Calculated properties

Within r²SCAN+rVV10 on rev-vdW-DF2 geometries, an ordered monolayer of the phosphonic acid C8H19O3P (R-PO(OH)2 → RPO3* + H2, R = octyl) on adsorbate-free Mo(110) surface (4.77 molecules/nm², 1 per cell) (remark: not checked against measurements) is found to have a reaction energy per molecule (from the uncoated surface and the gas, negative if favourable) of -3.96 eV and a work function of the uncoated surface of 4.76 eV. Within PBE0-D3(BJ)//ωB97X-D3(BJ), the gas-phase ion-pair formation e⁻ + Ru(acac)2(CO)2 → Ru(acac)2(CO)⁻ + CO⁺ + e⁻ (acac: acetylacetonato) (remark: not checked against measurements) is found to have a thermochemical threshold energy at 0 K of 14.70 eV. The reaction Si-N + H2S → Si-SH + H-N of one molecule with one Si-N bond in Si36N22C28H54 model of a-SiCN:H at 39 at% H (at one 1.77 Å bond picked for a low transition state, with the attacked Si bonded to 2 N and 2 C, and the leaving N to 1 H and 2 Si at angles of 116° and 118° to the bond, at the transition state) was studied in r²SCAN+rVV10 (remark: the glass is a bond-switching model; the highest of 2 saddles; the attacked bond doesn't fully break; a higher saddle may lie on the way), where its imaginary wavenumber with the rest of the glass held still equals 6 cm-1, its distance from the attacked Si to the leaving N equals 1.91 Å, its distance from the attacked Si to the molecule's S equals 3.14 Å, its distance from the molecule's S to the transferred H equals 2.32 Å and its distance from the leaving N to the transferred H equals 1.05 Å. MeSH adsorbed on bare Co(0001) (not dissociated, surface concentration 1.19E14 cm-2) was studied in RPBE (remark: at best metastable, as a reacted form is lower in r2SCAN+rVV10), where its shortest bond from adsorbate S to surface Co equals 2.25 Å. Within ωB97M(2)//PBE0-D3(BJ), the gas-phase reaction GaH2(NH2) → GaH + NH3 (remark: not checked against measurements) is found to have a reaction enthalpy at 298 K of 116.8 kJ/mol. the gas-phase reaction NbBr5 → NbBr4 + Br was studied in rev-vdW-DF2//PBE0-D3(BJ) (remark: not checked against measurements), where its reaction enthalpy at 298 K equals 248.6 kJ/mol. The reaction Hf* + 4 F* + 2 Ga(NMe2)3(g) → Hf vacancy + HfF2(NMe2)2(g) + 2 GaF(NMe2)2(g) at a top Hf atom (originally bonded to already come out onto the surface, 6.3 Å from its site, and has 6 F) on fluorinated (-111) facet of m-HfO2 carrying 18.3 F per square nanometre (with surface reconstruction, 1.31 nm² surface cell) was studied in ωB97M-V//r²SCAN+rVV10 (remark: r2SCAN+rVV10 missed its lab check on which materials etch; the surface has many rebuilt forms, and lower ones may exist; the surface is metastable, as it has a lower form), where its overall reaction energy per atom removed equals 3.80 eV. Within r²SCAN+rVV10, polar orthorhombic (Pca21) ZrO2 with Y on 12.5% of the cation sites and compensating vacancies on 3.12% of the O sites, with the dopants clustered on neighbouring sites (stress-free, Zr28Y4O62 cell) (remark: the polar phase is strongly distorted) is found to have a mean Born effective charge of Y of 3.97 e, a mean Born effective charge of Zr of 5.31 e and a mean Born effective charge of O of -2.66 e. Within r²SCAN ΔSCF, an O atom (bonded to 3 Hf at 2.06 to 2.07 Å; 4.1 Å into the amorphous HfO2 from the electrode's outer plane) in a stack of TiN(001)/amorphous HfO2/TiN(001) (remark: atoms' shifts narrowly missed their lab check; one small model of the interface; the stack has a lower, rebuilt form; the shift's zero is unsure by a few tenths of an eV) is found to have a core-level O 1s binding-energy shift (relative to the mean line 3 to 5.5 Å from the metal in the amorphous HfO2) of -0.07 eV. A surface Al atom (bonded to F and 3 O, and to C of the adsorbate; 1.4 Å below the adsorbate-free surface's top heavy atom) beside intact adsorbed AlMe3 on amorphous Al2O3 with 7.2 F atoms/nm² (θ = 0.90 nm⁻²) was studied in PBEsol ΔSCF on r²SCAN+rVV10 geometries (remark: its lab check passed, but had no case like this; one small patch, and a learned potential made the glass; the surface is metastable, as it has a lower form; partly dissociated, with a bond stretched by over 18%; its calibration, in a metal, may not carry over; at best metastable, as a reacted form is lower; a bond of the surface opens), where its core-level Al 2p3/2 binding energy (from the vacuum level of the adsorbate-free surface, calibrated to one measured line) equals 80.83 eV. Within r2SCAN, a Ga atom (bonded to 4 O; to 5 O without the defect; 2.98 Å from the defect) at interstitial H (charge -1; as a hydroxyl; nearest metals Ga at 2.3 Å, Ga at 2.4 Å, Ga at 3.0 Å, Ga at 3.0 Å and Ga at 3.1 Å) in amorphous InGaZnO4 of low density (5.53 g/cm³) (remark: not checked against measurements; a learned potential made the glass; metals trap two of the electrons, and in HSE06 such forms are almost never as stable as charge +1; includes a lasting rearrangement of the glass; without the cell's charged background, about 0.2 eV higher per unit of positive charge; with the core hole its sign may differ) is found to have an initial-state Ga 1s binding-energy shift (relative to its element's mean in the defect-free film) of 0.63 eV and an initial-state Ga 1s binding-energy shift (relative to the same atom without the defect) of 0.26 eV. Within LAK + Boltzmann transport with a constant mean free path, inverse perovskite Ti3InC (r²SCAN geometry) (remark: not checked against measurements) is found to have a transverse orbital magnetoresistance Δρ/ρ (averaged over three axes, with field times mean free path at 100 T nm) of 0.21 %, a transverse orbital magnetoresistance Δρ/ρ (averaged over three axes, with field times mean free path at 1000 T nm) of 15 %, a longitudinal orbital magnetoresistance Δρ/ρ (averaged over three axes, with field times mean free path at 100 T nm) of 0.020 % and a longitudinal orbital magnetoresistance Δρ/ρ (averaged over three axes, with field times mean free path at 1000 T nm) of 0.84 %. A Mg interstitial defect (Mg_i) in ferroelectric lithium metatantalate (R3c) was studied in r²SCAN with HSE06 band edges + a polaron self-interaction correction (remark: a lower state may be missing; the host's gap is unsure; the guest may have taken a host atom's site), where its transition level above valence band (+2/+1) equals 5.00 eV and its transition level below conduction band (+2/+1) equals 0.43 eV. Within harmonic transition-state theory on r²SCAN+rVV10//rev-vdW-DF2, the reaction Co(acac)3* + H* → Co(acac)2* + Hacac* on Co/Si-terminated CoSi(100) (Hacac: acetylacetone (enol), acac: acetylacetonate) (remark: the same calculation in rev-vdW-DF2 missed its lab check on barriers; the energy of spin polarization is rev-vdW-DF2's; the saddle is only one stage's, and another may be higher; DFT didn't follow the whole path; the slab's lower magnetic state isn't used) is found to have a log10 of the forward rate constant in s⁻¹ (200 °C, per site at unit coverages) of 2.2, a log10 of the forward rate constant in s⁻¹ (300 °C, per site at unit coverages) of 4.2, a log10 of the forward rate constant in s⁻¹ (400 °C, per site at unit coverages) of 5.5 and a log10 of the backward rate constant in s⁻¹ (300 °C, per site at unit coverages) of -5.0. gaseous Hf(vinyl)4⁺ (doublet, rearranged, cation of: tetravinylhafnium) was studied in ωB97X-D3(BJ), where its Hirshfeld charge on the Hf atom equals 0.66 e and its Hirshfeld spin population on the Hf atom equals 0.27. Within HSE06 on r²SCAN geometries, a Ga atom (bonded to 4 O at 1.78 to 1.88 Å) in amorphous In-Ga-O with In:Ga = 3:1 (pristine structure from quench run 4) (remark: such values missed their lab check; a learned potential made the glass) is found to have a quadrupole coupling C_Q of ⁷¹Ga of 28.9 MHz.